Calculated properties

We ran DFT-r2SCAN on trigonal TaV$_2$C (P$\bar{3}$m1) and found that its cell volume per atom is 13 Å³ per atom. We ran r²SCAN+rVV10 on monoclinic Li$_4$Sr$_3$Si$_2$N$_6$(001) surface (C2/m) and found that its E$_{surf}$ is 1.2 J/m². When monoclinic La$_2$Rh$_2$Zn (C2/c) is calculated with DFT-r2SCAN, the average energy of a set of vacancies is 1.37 eV. We ran DFT-r2SCAN on orthorhombic Ba$_2$ZnGe$_3$ (Fmmm) and found that its theoretical density is 5.63 g cm⁻³, its decomposition energy (negative if stable) is 19 meV atom⁻¹, its E$_{coh}$ is 3.47 eV per atom and its Fermi-level density of states is 0.47 per eV per atom. We ran DFT-r2SCAN on orthorhombic Y$_2$In(101) surface (Pnma) and found that its electron work function is 3.4 eV. When monoclinic Sr$_3$Ga$_2$ (C2/m) is calculated with r²SCAN+rVV10, the cell volume per atom is 35 Å³ per atom. When hexagonal Er$_4$P$_3$Te (P6$_3$/mmc) is calculated with DFT-r2SCAN (remark: 4f moments left out), the total magnetic moment per atom is 0.0 Bohr magnetons per atom. When Ag substituting for In in tetragonal Ba$_4$In$_2$Te$_2$Se$_5$ (P4/mbm) is calculated with r²SCAN+rVV10, against HSE06's band edges, the donor level below the CBM is 2.10 eV, the acceptor transition level relative to the valence band maximum is 0.56 eV and the min(E$_T$ − E$_V$, E$_C$ − E$_T$) for the deepest defect level is 0.88 eV. We ran DFT-r2SCAN on YSc2Rh (Pnma) and found that its B$_0$ is 70 GPa. When hexagonal GeSb4Te7 (P-3m1) is calculated with HSE06 with spin-orbit coupling, the offset of the lowest direct bandgap above the fundamental bandgap (HSE06 hybrid functional with spin–orbit interaction) is 0.00 eV and the E$_g$(HSE06) − E$_g$(HSE06+SOC) is 0.42 eV. We ran DFT-r2SCAN on monoclinic La$_2$Pd$_2$Ge(11$\bar{3}$) surface (C2/c) and found that its electron work function is 3.1 eV. When triclinic MnHf$_{14}$ZrO$_{32}$ (P1) is calculated with DFT-r2SCAN, the B$_0$ is 217 GPa. We ran r²SCAN+rVV10 on cubic La$_4$ZnTe$_3$ (Pm$\bar{3}$m) and found that its calculated E$_{gap}$ is 0.0 eV. When Cu16B15AsSe32 (I-4) is calculated with r²SCANh, the theoretical density is 5.67 g cm⁻³ and the decomposition energy (negative if stable) is 37 meV atom⁻¹. When orthorhombic HfTi$_2$Tc (Immm) is calculated with DFT-r2SCAN, the B$_0$ is 144 GPa. We ran DFT-r2SCAN on BaSrO2 (R-3m) and found that its total magnetic moment per atom is 0.0 Bohr magnetons per atom. When orthorhombic calcium orthostannate(010) surface (Pbam) (on: anion) is calculated with DFT-r2SCAN, the E$_{ads}$(H) on an anion is 0.63 eV. We ran DFT-r2SCAN on hexagonal RaSn$_3$O$_4$ (P$\bar{6}$2c) and found that its theoretical density is 6.59 g cm⁻³, its decomposition energy (negative if stable) is 11 meV atom⁻¹ and its E$_{coh}$ is 4.64 eV per atom. We ran DFT-r2SCAN on calcite-type titanium borate and found that its ΔE$_f$ is -2.9 eV per atom. We ran r²SCAN+rVV10 on the (1-10) surface of TaSb7F40 (P-1) and found that its E$_{surf}$ is 0.2 J/m². When tetragonal MoRh$_6$Sn(112) surface (P4/mmm) is calculated with DFT-r2SCAN, the electron work function is 4.8 eV. When triclinic Ca$_4$RuN$_4$(100) surface (P$\bar{1}$) is calculated with DFT-r2SCAN, the E$_{surf}$ is 0.9 J/m². When a neutral Se vacancy defect in monoclinic Bi$_3$SbSe$_6$ (P2$_1$/m) (Se-rich conditions) is calculated with r²SCAN+D4, the ΔE$_f$ is 1.6 eV. We ran HSE06+D3 on AgHg2GaTe4 (I-42m) and found that its total magnetic moment per atom is 0.0 Bohr magnetons per atom.